Simulation summary

Task: estimate the r²SCAN result for the point defect Va_{Ga} in ZnGaInO4 (P2/m) (ordered cation arrangement, net magnetization 1 μB (q = 0), 0 μB (q = -1)) (remark: one charge is never the lowest (negative U); the same atoms are lower as another defect; the spin is unsure; the carrier changes its orbital on the way; such barriers missed their lab check, and real ones can be far lower).
Answer: classical activation energy for electron capture at charge 0, from the CC diagram 0.02 eV, activation barrier for capture of an electron at charge 0, Marcus model 0.00 eV and Eb (Marcus), hole capture, q = -1 0.01 eV